DFT results

When a Si atom (in SiH3; bonded to 3 H, and to O of the surface) of reacted SiH4 (split into SiH3 (on O) and H (on Mo)) on Mo(110), with half a layer of O in threefold hollows (2×1) (coverage 0.89 per nm²) is calculated with r²SCAN ΔSCF on r²SCAN+rVV10 geometries (remark: not checked against measurements; other products may be lower), the silicon 2p3/2 core-electron binding energy shift (ΔCEBE) from Si bonded to 4 H in gaseous SiH4, after addition of the work function of the surface without adsorbate is -0.65 eV, the initial-state (IS) shift of the Si 2p3/2 core-electron binding energy from that of Si attached to 4 H in gaseous SiH4, corrected by adding the adsorbate-free surface's work function is 1.54 eV and the screening contribution ΔE_scr to the Si 2p3/2 XPS shift from Si with 4 H nearest neighbours in SiH4 vapour, after adding the surface's pre-adsorption work function is -2.19 eV.
When the gas-phase dissociative ionization e⁻ + GeCl3(Me-amd) → GeCl2(Me-amd)⁺ + Cl + 2 e⁻ (Me-amd: N,N'-dimethylacetamidinato) is calculated with B2GP-PLYP-D3(BJ)//ωB97X-D3(BJ) (remark: not checked against measurements), the minimum energy thermochemically required for the reaction at 0 K is 9.54 eV.
When a Si atom (bonded to 2 Si at 2.36 Å and 2 Ge at 2.39 Å; 8.9 Å into the Si0.5Ge0.5 from the interface) in a stack of unstrained Si0.5Ge0.5(001) with an overlayer of SiO2 is calculated with PBEsol ΔSCF on HSE06 geometries (remark: atoms' shifts narrowly missed their lab check; one small model of the interface; the alloy is an ordered stand-in; the frozen core made Si's shifts 12% too large in test molecules), the ΔBE(Si 2p) vs. the Si0.5Ge0.5 interior mean is -0.02 eV, the Si 2p XPS shift (initial-state part, referenced to the average peak position inside the Si0.5Ge0.5) is -0.02 eV and the final-state term of ΔEB(Si 2p) relative to the mean line in the Si0.5Ge0.5 interior is 0.00 eV.
We ran CCSD(T)//ωB97X-D3(BJ) on gaseous GeMeCl2 (name: dichloro(methyl)germanium) (remark: not checked against measurements) and found that its vertical ionization energy is 8.77 eV, its adiabatic ionization potential is 7.65 eV, its vertical first electron affinity is 2.07 eV, its adiabatic electron affinity is 2.91 eV and its anion VDE is 3.56 eV.
When gaseous AlCl2(OEt) (name: dichloro(ethoxo)aluminium) is calculated with binary-encounter-Bethe (BEB) theory on Hartree-Fock orbitals with an ωB97M-V threshold (remark: not checked against measurements), the electron-impact ionization rate constant (Maxwellian EEDF, Te = 2 eV) is 2.1e-16 m³/s, the electron-impact ionization rate constant (Maxwellian EEDF, Te = 3 eV) is 2.2e-15 m³/s, the electron-impact ionization rate constant (Maxwellian EEDF, Te = 5 eV) is 1.7e-14 m³/s and the electron-impact ionization rate constant (Maxwellian EEDF, Te = 10 eV) is 9.7e-14 m³/s.
When a Zn atom (neighbours O at 1.98, 1.98, 2.06 and 2.15 Å; nearest metal Ga at 2.82 Å; 2.01 Å from the defect) at an O vacancy (charge +1; the missing O was bonded to 2 Ga and 1 Zn; nearest metals Ga at 1.6 Å, Zn at 2.0 Å, Ga at 2.5 Å, Zn at 2.9 Å and Ga at 3.1 Å) in amorphous Ga-Zn mixed oxide with a molar Ga-to-Zn ratio of 2:1 is calculated with LAK on r²SCAN geometries (remark: not checked against measurements; a learned potential made the glass; the isotropic part lacks core polarization; this form is never the stable one in HSE06), the isotropic ⁶⁷Zn hyperfine coupling constant is 34.5 MHz, the smallest-magnitude ⁶⁷Zn A-tensor principal component is 29.5 MHz, the principal value of A(⁶⁷Zn) with the second-largest magnitude is 32.8 MHz and the ⁶⁷Zn hyperfine principal value (largest in magnitude) is 41.0 MHz.
When an overlayer of atomic bromine on the Sc/Si-terminated (010) surface of ScSi (lattice parameters c < a < b) (1.16 nm² of surface per periodic cell) is calculated with optB88-vdW//rev-vdW-DF2 (remark: not checked against measurements; at best metastable in rev-vdW-DF2; the program warned about an electronic state), the average formation energy per adsorbate with respect to Br2 gas, 9.5 adsorbates/nm² is -2.18 eV.
When a palladium substitutional (Pd_Si) in Si (under the most favourable growth conditions for the dopant, Δμ_Pd = -1.02 eV and Δμ_Si = 0 eV relative to the elemental phases) is calculated with r²SCAN with HSE06 band edges (remark: not checked against measurements), the E_f(q = 0, EF = E_VBM) is 2.24 eV, the E_f(q = -1, EF = E_VBM) is 3.19 eV, the E_f(q = -2, EF = E_VBM) is 4.58 eV and the defect formation enthalpy with the Fermi energy at midgap is 2.24 eV.
When Cl occupying a lattice O site in a metal/oxide/metal stack of monoclinic HfO2(010) with W(110) contacts and a surplus of 5.6 O atoms per nm² (2.1 angstrom from the electrode's outer atomic plane at interface no. 1, bonding partners 2 Hf and 2 W, 9.4×10¹³ per square centimetre) is calculated with GGA-PBEsol (remark: one site in one model; the defect moves or rebonds away from this site; includes another atom's leaving its site), the electron transfer to the electrode from the defect (QTAIM/Bader), number of electrons is 0.49 and the Bader charge of the Cl atom is -0.71 e.
We ran r²SCAN+rVV10 on H2O on pristine TiN(111) with an outermost Ti layer (adsorbed as the whole molecule, 1.08 per square nanometre) (remark: the slab's magnetism is unchecked; the slab's magnetism is probably much exaggerated; at best metastable, as a reacted form is lower in r2SCAN+rVV10) and found that its shortest bond length between an O atom of the adsorbate and an Ti atom of the surface is 2.19 angstrom and its largest Δd(O-H) on adsorption is 0.012 angstrom.
When CaCu5-type Cu5La in P6/mmm, no. 191 is calculated with r²SCAN (remark: not checked against measurements; the phonons aren't converged), the ρ₀λ product along a (constant mean free path approximation) is 13.6 ×10⁻¹⁶ Ω m², the c-axis ρ₀λ figure of merit in the constant-mean-free-path approximation is 6.64 ×10⁻¹⁶ Ω m² and the (ρ₀λ)_avg, average over transport directions, constant mean free path is 10.1 ×10⁻¹⁶ Ω m².
We ran rev-vdW-DF2//r²SCAN+rVV10 on the reaction hexyne → C6H10* (in which the surface's Si-N bond parts; hexyne = 3-hexyne) on amorphous Si3N4 surface with 4.3 NH2 nm⁻² and 4.3 NH nm⁻² (cell footprint 1.16 nm²) (remark: r2SCAN+rVV10 missed its lab check on barriers; its edge-sharing tetrahedra may be unusually reactive; one patch of a glass that a learned potential made; the adsorbed and transition states count from slightly different forms of the surface; the reference surface relaxed to a lower form; the slab has a lower form; the surface rearranged as it relaxed) and found that its reaction barrier from the adsorbed state is 1.87 eV.